GGA-PBEsol gives the (100) face of ThOS (P4/nmm) (thickness t = 9.8 Å) a VBM depth below vacuum of 4.76 eV.
GGA-PBE gives the (100) surface of Ge4S3Se5 (C2) (15.3 Å film) a calculated direct gap E_g,dir of 1.399 eV.
r²SCAN gives SnZrHfGeO8 (Pmmm) an electron band mass of 0.36 m0.
r²SCAN predicts that substitutional In on the Hf site in HfSnGe2 (R3m) (1 of 7 replaced) has an energy of substitution of 0.06 eV.